First-principles data

NbTaBaO6 (R3, #146) by r2SCANh (remark: without LO-TO splitting) -> highest Γ-point phonon frequency 812 1/cm
Be2Sr4GeSi3O14 (Cm, #8) by DFT (r2SCAN) (remark: without LO-TO splitting) -> highest Γ-point phonon frequency 989 1/cm
Ti5Cr4GeO18 (P1, #1) by r2SCAN+U (remark: without LO-TO splitting) -> highest Γ-point phonon frequency 828 1/cm
RuTiYO6 (P2/c, #13) by hybrid DFT (HSE06) (remark: without LO-TO splitting) -> highest Γ-point phonon frequency 757 1/cm